compound & space group & case & method & quadrupole coupling eQVzz/h of ⁶⁷Zn [MHz] & field-gradient asymmetry η & net spin on the atom (in its Voronoi cell) [electrons] & net s spin on the atom (in its PAW sphere) [electrons] & net p spin on the atom (in its PAW sphere) [electrons] & net d spin on the atom (in its PAW sphere) [electrons] \\
\hline
wurtzite ZnO & P63mc & Ga on Zn's site next to a vacancy of Zn, charge 0, spin 1/2, about C1 symmetry, nucleus: Zn with 4 O at 1.92 to 2.01 Å, 2.01 Å from the atom with the most spin & HSE & 17.0 & 0.28 & 0.008 & -0.004 & -0.007 & 0.019 \\